1. Ga2PSb (P3m1), (11-20) surface, 6.2 Å film: PW91 (remark: doubtful: it includes the strain energy of another functional's geometry) surface energy σ 0.43 J m⁻²
2. (001)-oriented monoclinic zinc tantalate surface (No. 5), 5.8 Å thick layer: DFT (PBEsol) surface energy σ 1.33 J m⁻²
3. (11-20)-oriented trigonal strontium cerate surface (No. 156), 3.8 Å thick layer: DFT (PBEsol) surface energy σ 0.81 J m⁻²
4. (110)-oriented tetragonal Ta2V3CN4 surface (No. 139), 8.4 Å thick layer: DFT (PBEsol) surface energy σ 1.28 J m⁻²
5. (010)-oriented orthorhombic CV2 surface (No. 60), 11.4 Å thick layer: DFT-LDA (remark: doubtful: it includes the strain energy of another functional's geometry) surface energy σ 3.91 J m⁻²
6. (0001)-oriented rhombohedral InAu3O2 surface (No. 166), 10.1 Å thick layer: DFT (PBEsol) surface energy σ 0.16 J m⁻²
7. (10-10)-oriented trigonal PbSi5C6 surface (No. 157), 14.4 Å thick layer: DFT-LDA (remark: doubtful: it includes the strain energy of another functional's geometry) surface energy σ 2.59 J m⁻²
8. MgHf2O5 (Cmcm), (001) surface, 10.5 Å film: DFT (r2SCAN) (remark: doubtful: it includes the strain energy of another functional's geometry) surface energy σ 1.93 J m⁻²
9. (110)-oriented tetragonal BeZnO2 surface (No. 122), 9.0 Å thick layer: CHGNet 0.3.0 (machine-learned potential) surface energy σ 0.80 J m⁻²
10. (0001)-oriented hexagonal tantalum digermanide surface (No. 180), 11.2 Å thick layer: DFT (PBE) (remark: doubtful: it includes the strain energy of another functional's geometry) surface energy σ 1.70 J m⁻²
11. (010)-oriented monoclinic Ga3Al2As2Sb3 surface (No. 8), 6.3 Å thick layer: MACE-MPA-0 (machine-learned potential) surface energy σ 0.48 J m⁻²
12. orthorhombic Ag2SO4 (Fddd), (001) surface, 9.2 Å film: LAK (remark: doubtful: it includes the strain energy of another functional's geometry) surface energy σ 0.57 J m⁻²
13. (001)-oriented α-cristobalite silica surface (No. 92), 8.8 Å thick layer: Vashishta (force field) surface energy σ 0.32 J m⁻²; vs observed: SiO2 (phase not stated): mean surface energy = 0.307 J/m² (silica)
14. (001)-oriented orthorhombic Sr2AuC surface (No. 63), 12.5 Å thick layer: DFT-LDA (remark: doubtful: it includes the strain energy of another functional's geometry) surface energy σ 0.66 J m⁻²
15. (100)-oriented orthorhombic Y2AlSi2 surface (No. 71), 4.1 Å thick layer: DFT (PBEsol) surface energy σ 1.46 J m⁻²
16. rock-salt LiBr (Fm-3m), (001) surface, 13.5 Å film: DFT (PBEsol) surface energy σ 0.15 J m⁻²